compound; system; theory; remark; differential permittivity along a averaged over fields from −1 to +1 MV/cm; electric-field-induced polarisation in the a direction at 1 MV/cm [μC/cm²]; a-axis stored energy density U at 1 MV/cm [J/cm³]
perovskite-type CaTiO3 in which neodymium replaces 2 of the calcium atoms and aluminum replaces 2 of the titanium atoms in 8 formula units; single SQS, unstressed, space group Pm, a ≤ b ≤ c (pseudocubic), single-domain, T = 0 K, strain held fixed; PBEsol; "the same calculation in r2SCAN+rVV10 missed its lab check; the perovskite cell's tilts and polarity may come from its cation order; the cell is polar, so this may be a frozen ferroelectric's response; r2SCAN+rVV10 overestimates undoped CaTiO3's permittivity"; 110; 9.62; 3.62